| compound | symmetry | case | method | remark | result |
|---|---|---|---|---|---|
| Al<sub>4</sub>As<sub>4</sub>KO<sub>2</sub>Rb<sub>3</sub> | P1, no. 1 | - | SevenNet-0+D3(BJ) (machine-learned potential) | - | Hill-averaged shear modulus G<sub>H</sub> 12.51 GPa; Young's modulus E in the Hill approximation 32.03 GPa; highest phonon frequency at q = 0 for the cell used in the calculation 654.3 cm-1; formation energy referenced to the C2/m phases of Rb<sub>2</sub>Al<sub>2</sub>As<sub>2</sub>O and K<sub>2</sub>Al<sub>2</sub>As<sub>2</sub>O 1.082 meV per atom; Poisson's ratio ν<sub>H</sub> in the Hill approximation 0.280; polycrystalline longitudinal elastic wave velocity v<sub>l</sub> 3.344 km s⁻¹ |
| Cu<sub>2</sub>GeLaSi | I4mm, no. 107 | - | r²SCAN+SOC | - | electronic DOS in a window of about ±0.4 eV centered on the Fermi energy 0.272 states/eV per atom |
| Sr<sub>2</sub>Cu<sub>4</sub>SnGe<sub>3</sub> (strontium copper tin germanide) | P-4m2, no. 115 | - | OFR2 | - | electronic DOS in a window of about ±0.4 eV centered on the Fermi energy 0.418 states/eV per atom |
| intermetallic PtCu<sub>2</sub>Al(110) slab | F-43m, no. 216 | slab thickness = 8.4 Å | r2SCAN | doubtful | electronic DOS in a window of about ±0.2 eV centered on the Fermi energy 0.280 states/eV per atom |
| HfZrSe3Te | P-3m1 | neutral Hf vacancy, 36-atom cell, from the pure elements | rVV10 | - | defect formation enthalpy ΔH<sub>f</sub> 6.51 eV |
| InGa<sub>4</sub>AlSb<sub>6</sub> (indium gallium aluminum antimonide) | Pm, no. 6 | neutral Al<sub>Sb</sub> center (site 5 of 6), periodic cell with 24 atoms | HSE06 | - | computed largest energy gap near the Fermi level 0.554 eV; computed E<sub>gap</sub> (HOMO-LUMO) 0.000 eV |
| LaIr<sub>4</sub>B<sub>4</sub> (lanthanum iridium boride) | P4<sub>2</sub>/n, no. 86 | P<sub>B</sub> center, sublattice concentration 1/16 | SevenNet-0 (machine-learned potential) | - | ΔE<sub>sub</sub> -0.93 eV |
| BrIPb(001) slab | Pnma, no. 62 | slab thickness = 10.6 Å | r2SCAN | doubtful: the cell's symmetry or starting geometry may have kept it from a lower structure | surface energy σ 0.24 J/m² |
| Fe4Co3NiB4 | Amm2 | - | r2SCAN | - | electronic DOS in a window of about ±0.4 eV centered on the Fermi energy 0.541 states/eV per atom; spin polarisation near the Fermi level -52.62 %; highest spin moment of any atom 2.574 μB |
| AlBaO<sub>8</sub>P<sub>2</sub> | P-3m1, no. 164 | neutral V<sub>O</sub> center (4-fold site), periodic cell with 36 atoms | WC | - | electronic DOS in a window of about ±0.4 eV centered on the Fermi energy 0.404 states/eV per atom |
| U<sub>2</sub>CrN<sub>3</sub> (uranium chromium nitride) | Immm, no. 71 | (010) surface, slab thickness = 5.5 Å | PBEsol | doubtful | electronic DOS in a window of about ±0.2 eV centered on the Fermi energy 1.165 states/eV per atom; spin polarisation near the Fermi level 60.80 %; highest spin moment of any atom 2.412 μB |
| intermetallic Rh<sub>2</sub>In<sub>2</sub>Sn | P4/mbm, no. 127 | - | PBEsol | - | ΔH<sub>f</sub> -0.33 eV/atom |